Calculated properties

Task: estimate the PBEsol0 result for MgZrO3 (No. 99).
Answer: calculated smallest direct gap 4.898 eV

Task: estimate the GW (G₀W₀@PBE) result for BaPbZr2O6 (No. 123).
Answer: calculated smallest direct gap 4.082 eV

Task: estimate the HSEsol result for PtS-type PtO.
Answer: calculated smallest direct gap 0.904 eV

Q: What does hybrid DFT (HSE06) give for ThS2 (No. 62) (on the lattice of ThSe2)?
A: The calculated smallest direct gap is 2.511 eV.

Task: estimate the RPBE result for an isolated sheet of HfS2 (+2% uniaxial strain along a shortest lattice vector).
Answer: calculated smallest direct gap 2.019 eV

Q: What does HSE06@PBE give for ordered Ge0.25Si0.75C (No. 156)?
A: The calculated smallest direct gap is 4.366 eV.

Task: estimate the rev-vdW-DF2 result for Sc3InAl4N8 (No. 166).
Answer: calculated smallest direct gap 1.406 eV

Task: estimate the hybrid DFT (HSE06) result for ordered GaTe0.5S0.5 (No. 187) (+0.75% biaxial strain in the (0001) plane).
Answer: calculated smallest direct gap 0.669 eV

Q: What does DFT-PBEsol give for SiC (No. 156)?
A: The calculated smallest direct gap is 2.754 eV.
Experiment gives SiC (cubic, F-43m) a smallest direct gap of 6.0 eV (300 K).

Task: estimate the HSE06@PBE result for LiAgTaNbO6 (R3) (on the lattice of NaLiTaNbO6).
Answer: calculated smallest direct gap 4.091 eV

Task: estimate the PBE0@PBE result for CaBe2CS (No. 156) (+1.2% biaxial strain in the (0001) plane).
Answer: calculated smallest direct gap 4.041 eV

Task: estimate the GW (G₀W₀@PBEsol) result for ordered NaCl0.5I0.5 (No. 38).
Answer: calculated smallest direct gap 5.487 eV